First-principles data

Crystal	Symmetry	System	Functional	Remark	Result
HfZrSi2	Pmn21	neutral Zr vacancy, 32-atom cell, from the pure elements	PET-MAD-S 1.6 (machine-learned potential)	-	formation energy 3.77 eV
cesium chloride	-	film with its surfaces parallel to the (110) planes, t ≈ 8 Å, outermost Cs atoms replaced with Ag	PBE0@PBE	-	calculated band gap 2.79 eV
(100) ordered Ge0.5Si0.5O2 surface	P-42_1m	film 8.7 angstroms in thickness	r2SCAN meta-GGA	doubtful: it includes the strain energy of another functional's geometry	surface energy 1.25 J/m²
Ba-122 (Ba122)	-	(101) facet, film 11.3 angstroms in thickness	CHGNet 0.3.0 (machine-learned potential)	-	surface energy 0.54 J/m²
FeB-type HfSi	Pnma	(100) surface, 13.6 Å film	GGA-PBE	-	work function 2.74 eV
Y2AsPO8	I-4m2	-	DFT-LDA	-	formation energy -3.02 eV per atom
ordered InP0.5As0.5	P3m1	Sn_In (next to 3 As and 1 P), substitution level 1/18	PET-MAD-S 1.6+D3(BJ) (machine-learned potential)	-	substitution energy 0.45 eV
SiS2	Pa-3	(001) surface, 8.5 Å film	PW91	doubtful: it includes the strain energy of another functional's geometry	surface energy -1.18 J/m²
CuZnS4	P21/c	-	GGA-PBEsol	-	volume 16.3 Å³ per atom
NaPdPb	Fmmm	-	GGA-PBEsol	-	volume 21.9 Å³ per atom
Al4PAs2Sb	P3m1	-	PET-MAD-S 1.6 (machine-learned potential)	-	elastic constant C44 31.09 GPa; Poisson's ratio (Hill average) 0.266; Vickers hardness (empirical estimate) 5.528 GPa; longitudinal speed of sound in a polycrystal 5.668 km/s; transverse speed of sound in a polycrystal 3.202 km/s; elastic Debye temperature 368.3 K
PdNi6AgIn4	Pmm2	-	DFT-LDA	doubtful: it includes the strain energy of another functional's geometry	formation energy 0.07 eV per atom